With LDA, we obtain for rock-salt GaN (Fm-3m) (-1% biaxial strain in the (111) plane) an energy difference ΔE with respect to the unstrained lattice of 3.907 meV atom⁻¹ and an average of the two in-plane principal stresses (tension taken as positive) of -6.675 GPa.
Calculations on CaTlSbBr2Cl4 (C2) (+3% uniaxial strain along [001], other dimensions held) with r²SCAN yield an energy difference ΔE with respect to the unstrained lattice of 1.345 meV atom⁻¹ and a tension-positive uniaxial stress of 0.408 GPa.
Calculations on CdCa3O4 (Pmmm) ((001)-plane biaxial strain: -0.5%) with r²SCAN+D3(BJ)-ATM yield an energy difference ΔE with respect to the unstrained lattice of 0.535 meV atom⁻¹ and an average of the two in-plane principal stresses (tension taken as positive) of -1.286 GPa.
With Stillinger-Weber (force field), we obtain for wurtzite ZnSe (P63mc) (-1% biaxial strain in the (11-20) plane) an energy difference ΔE with respect to the unstrained lattice of 1.511 meV atom⁻¹ and an average of the two in-plane principal stresses (tension taken as positive) of -1.086 GPa.
Calculations on Ti2Ru3Al (P4/mmm) (+3.6% biaxial strain in the (001) plane, other dimensions held) with r²SCAN+SOC yield an energy difference ΔE with respect to the unstrained lattice of 56.60 meV atom⁻¹ and an average of the two in-plane principal stresses (tension taken as positive) of 16.51 GPa.
With r²SCAN+SOC, we obtain for Na2ThP2 (P-3m1) (+1.5% uniaxial strain along [0001]) an energy difference ΔE with respect to the unstrained lattice of 0.913 meV atom⁻¹ and a tension-positive uniaxial stress of 0.781 GPa.
Calculations on ordered Cd0.5Zn0.5S0.75Se0.25 (Cmm2) (uniaxial strain ε = +2.4% along [010]) with LDA yield an energy difference ΔE with respect to the unstrained lattice of 2.706 meV atom⁻¹ and a tension-positive uniaxial stress of 1.618 GPa.
Calculations on kesterite ZnAg2SiS4 (uniaxial strain ε = -0.8% along [110]) with r²SCAN+D3(BJ)-ATM yield an energy difference ΔE with respect to the unstrained lattice of 0.256 meV atom⁻¹ and a tension-positive uniaxial stress of -0.500 GPa.
Calculations on B4N2PAs (R3m) (uniaxial strain ε = -1.5% along [0001]) with GFN1-xTB (tight binding) yield an energy difference ΔE with respect to the unstrained lattice of 3.522 meV atom⁻¹ and a tension-positive uniaxial stress of -8.144 GPa.
With optB86b-vdW, we obtain for Ni5Ta (P-62m) (uniaxial strain ε = -3% along [0001]) an energy difference ΔE with respect to the unstrained lattice of 9.913 meV atom⁻¹ and a tension-positive uniaxial stress of -9.214 GPa.
Calculations on wurtzite boron arsenide ((10-10)-plane biaxial strain: +1%) with PBEsol+D3 yield an energy difference ΔE with respect to the unstrained lattice of 3.048 meV atom⁻¹ and an average of the two in-plane principal stresses (tension taken as positive) of 3.648 GPa.
Calculations on Ca4TeSeF4 (Cmmm) ((001)-plane biaxial strain: +3%) with r²SCAN yield an energy difference ΔE with respect to the unstrained lattice of 10.46 meV atom⁻¹ and an average of the two in-plane principal stresses (tension taken as positive) of 2.893 GPa.
Calculations on Ba2Y2O5 (C2/m) (-4.5% uniaxial strain along [100], other dimensions held) with PBEsol yield an energy difference ΔE with respect to the unstrained lattice of 18.62 meV atom⁻¹ and a tension-positive uniaxial stress of -8.059 GPa.
With PBEsol, we obtain for SnSi2 (I41/amd) ((001)-plane biaxial strain: -0.75%) an energy difference ΔE with respect to the unstrained lattice of 1.060 meV atom⁻¹ and an average of the two in-plane principal stresses (tension taken as positive) of -0.926 GPa.
Calculations on ZrRb2Cl2I4 (C2/m) (+1.5% biaxial (001) strain at constant perpendicular cell length) with r²SCAN yield an energy difference ΔE with respect to the unstrained lattice of 1.614 meV atom⁻¹ and an average of the two in-plane principal stresses (tension taken as positive) of 0.419 GPa.
Calculations on Zr2Te3SeCl4 (Cm) (+3% [100]/[010] shear strain) with r²SCAN yield an energy difference ΔE with respect to the unstrained lattice of 2.073 meV atom⁻¹ and a σ_shear of 0.737 GPa.